Crystal, Space group, System, Theory, Computed min. direct gap [eV], lab value
zinc blende ZnS, F4̄3m, pressure: 7.5 GPa, GW (G₀W₀@PBE), 3.770, "ZnS (sphalerite, F-43m) at ambient pressure: band gap = 3.6 eV"